Calculated properties

With G0W0@ωB97X-D3(BJ)//ωB97X-D3(BJ), we obtain for gaseous HfF2 (name: hafnium difluoride) (remark: not checked against measurements; the spin-orbit correction may lower a closed shell slightly too much) a binding energy of occupied level 1 (counted from the highest, with levels of like energy grouped) of 7.7 eV, a binding energy of occupied level 2 (counted from the highest, with levels of like energy grouped) of 15.2 eV, a binding energy of occupied level 3 (counted from the highest, with levels of like energy grouped) of 15.5 eV, a binding energy of occupied level 4 (counted from the highest, with levels of like energy grouped) of 15.9 eV, a binding energy of occupied level 5 (counted from the highest, with levels of like energy grouped) of 16.5 eV and a binding energy of occupied level 6 (counted from the highest, with levels of like energy grouped) of 35.3 eV.

With HSE06-D3(BJ)//r²SCAN+rVV10, we obtain for the reaction Al* + 3 F* + Al(CH3)3(g) → Al vacancy + AlF2(CH3)(g) + AlF(CH3)2(g) at a top Al atom (originally bonded to 3 F and 3 O) on fluorinated α-Al2O3(0001), θ(F) = 10.2 nm⁻² (reconstructed surface, 1.37 nm² cell) (remark: r2SCAN+rVV10 missed its lab check on which materials etch; the surface has many rebuilt forms, and lower ones may exist) an overall reaction energy per atom removed of 4.15 eV.

With r²SCAN+rVV10, we obtain for a 4-layer stack of GaSe in AbbA CaaC BccB CbbC stacking (sites lettered from the bottom, anions in capitals) a lattice constant (fixed at the lone layer's) of 3.751 Å.

Calculations on gaseous Ta(O)H (name: hydridooxotantalum) with binary-encounter-Bethe (BEB) theory on Hartree-Fock orbitals with an ωB97M-V threshold (remark: not checked against measurements; a ground state's spin is unsure) yield a total electron-impact ionization cross section at 8 eV of 0.0154 Å² and a total electron-impact ionization cross section at 10 eV of 0.407 Å².

Calculations on Ni incorporated on the N sublattice (NiN) in NbN (P-6m2, hexagonal) (element-rich limits at μ_i = μ_i(pure element) or where a vacancy formation energy reaches zero, other compounds neglected) with r2SCAN (remark: not checked against measurements) yield a solution energy (Nb-rich, Ni from bulk Ni) of 4.88 eV and a solution energy (N-rich, Ni from bulk Ni) of 7.53 eV.

With r2SCAN, we obtain for an O atom (bonded to 1 In, 1 Ga and 1 Zn; 3.85 Å from the defect) at interstitial H (charge -1; as H on metal; nearest metals In at 1.8 Å, In at 2.2 Å, Zn at 2.8 Å, In at 3.2 Å and Ga at 3.4 Å) in amorphous oxide with a metal composition of In:Ga:Zn = 3:2:1 (remark: such values missed their lab check; a learned potential made the glass; usually not the lowest form at this charge) a quadrupole coupling C_Q of ¹⁷O of 3.70 MHz and a field-gradient asymmetry η of 0.74.

Calculations on the C-Si pair (C_i–Si_C) in cubic diamond (C) (charge +1, spin 1/2, about Cs symmetry, nucleus: C with 3 C at 1.30 to 1.40 Å, part of the defect, 1.3 Å from the atom with the most spin) with HSE06 yield a principal ¹³C hyperfine value (smallest in size) of -16.7 MHz, a principal ¹³C hyperfine value (middle in size) of -19.8 MHz, a principal ¹³C hyperfine value (largest in size) of -25.0 MHz and a core-polarization part of the isotropic ¹³C hyperfine coupling of 0.79 MHz.

Calculations on N2H4 adsorbed on Mo(321) precovered with 3.0 (CH3)3CN per nm² (1.67 nm² cell) with rev-vdW-DF2 (remark: the layer has a lower arrangement that the search missed; the search may have missed a lower arrangement of the layer) yield a net Bader charge on the adsorbate of 0.03 e, a work function change on adsorption of -0.40 eV and a highest harmonic wavenumber of the adsorbate of 3378 cm-1.